First-principles data

## CTa (space group R-3m)
r2SCAN results
bulk modulus B: 339 GPa
experiment: CTa (Fm-3m): bulk modulus = 330 GPa

## HfI₂ (space group P6₃/mmc)
r2SCAN+D4 results
bulk modulus B: 28 GPa

## C (space group Immm)
r2SCAN+rVV10 results
bulk modulus B: 47 GPa
experiment: C (diamond, Fd-3m): bulk modulus = 442 GPa

## Ag₁₀BaCa (space group P6/mmm)
PBEsol results
bulk modulus B: 77 GPa

## Rb4Hf2(O2)F10 (space group Pnnm)
r2SCAN+rVV10 results
bulk modulus B: 46 GPa

## Ag₅Ca (space group F-43m)
PBEsol results
bulk modulus B: 85 GPa

## MgNiSc6O12 (space group R-3)
r2SCAN results
bulk modulus B: 176 GPa

## Ca2Mg2Cu3Zn12 (space group R-3m)
r2SCAN results
bulk modulus B: 81 GPa